Calculated properties

We ran r2SCAN on tetragonal LuSbO₄ (space group I4₁md) and found that its formation enthalpy is -2.51 eV per atom.

Measurements on GeI4 (Pa-3) find a formation enthalpy of -0.2939 eV/atom (298 K). We ran rev-vdW-DF2 on cubic tetraiodogermane (space group I4̄3m) and found that its formation enthalpy is -0.18 eV per atom.

When tetragonal CsAg₂VS₄ (space group I4̄2m) is calculated with PBE, the formation enthalpy is -0.63 eV per atom.

When trigonal ScSnB₂ (space group P3m1) is calculated with r2SCAN, the formation enthalpy is -0.54 eV per atom.

We ran r2SCAN on tetragonal Cs₂Ba(O₂)₂ (space group I4̄2d) and found that its formation enthalpy is -1.50 eV per atom.

When monoclinic Ag₂Cr₃(P₂S₆)S₄ (space group C2) is calculated with r2SCAN+rVV10, the formation enthalpy is -0.53 eV per atom.

We ran PBE on Ca2MnAsCl3 (space group P4/mmm) and found that its formation enthalpy is -1.53 eV per atom.

We ran r2SCAN on orthorhombic AuP (space group Imma) and found that its formation enthalpy is -0.16 eV per atom.

We ran r2SCAN on monoclinic La₂HgO₄ (space group C2/m) and found that its formation enthalpy is -2.82 eV per atom.

When trigonal ScZr₂OsCu₂ (space group P3̄m1) is calculated with r2SCAN, the formation enthalpy is -0.35 eV per atom.

When triclinic NiMn₂FeO₆ (space group P1) is calculated with r2SCAN, the formation enthalpy is -1.79 eV per atom.

We ran r2SCAN+U+rVV10 on orthorhombic MnBrF (space group Pmn2₁) and found that its formation enthalpy is -2.01 eV per atom.

We ran r2SCANh on rhombohedral CaBiO₃ (space group R3) and found that its formation enthalpy is -1.96 eV per atom.

We ran PBE on orthorhombic GdTiVB₆ (space group Pmma) and found that its formation enthalpy is -0.80 eV per atom.

In experiments on MnMoO4 (C2/m), the formation enthalpy is -284.8 kcal/mol (298 K, solution calorimetry). We ran HSE06 on wolframite-type manganese(II) molybdate and found that its formation enthalpy is -2.00 eV per atom.

When Na2LiTaO4 (space group C2/c) is calculated with PBE, the formation enthalpy is -2.36 eV per atom.

When orthorhombic Sr₂Co₂O₅ (space group Pmmm) is calculated with r2SCAN+U, the formation enthalpy is -2.05 eV per atom.

We ran r2SCAN on tetragonal LaYBi (space group I4/mmm) and found that its formation enthalpy is -0.85 eV per atom.

When cubic Cs₂AgCoCl₆ (space group Fm3̄m) is calculated with r2SCAN+rVV10, the formation enthalpy is -1.50 eV per atom.

In experiments on LiAlSi2O6 (spodumene, C2/c), the formation enthalpy is -3053.5 kJ/mol (298.15 K). When LiAlSi2O6 (space group Fmm2) is calculated with r2SCAN, the formation enthalpy is -2.98 eV per atom.

We ran r2SCAN on tetragonal lithium aluminum disulfide (space group P4₁2₁2) and found that its formation enthalpy is -1.44 eV per atom.

When Lu2H2TeSe (space group Pmc21) is calculated with r2SCAN, the formation enthalpy is -1.35 eV per atom.

We ran r2SCAN+rVV10 on monoclinic La₆N₂TeI₂ (space group C2/m) and found that its formation enthalpy is -1.37 eV per atom.

When monoclinic Nb₂IrZn₂Ga (space group C2/m) is calculated with r2SCAN, the formation enthalpy is -0.35 eV per atom.